First-principles data

Task: estimate the rev-vdW-DF2//r2SCAN+rVV10 result for SiMe3(OEt) adsorbed on hydroxylated α-Al2O3(0001), with 15.3 bridging OH per nm² (coverage 0.73 per nm², intact) (remark: not checked against measurements).
Answer: adsorption energy (negative if bound) -0.74 eV

Task: estimate the HSE06-D3//r2SCAN+rVV10 result for SiCl4 on bare Si(111)-(2×2) featuring adatoms and rest atoms (associative (non-dissociative) adsorption at 0.65 nm⁻²) (remark: the same calculation in r2SCAN+rVV10 missed its lab check; at best metastable, as a reacted form is lower in r2SCAN+rVV10).
Answer: adsorption energy (negative if bound) -0.67 eV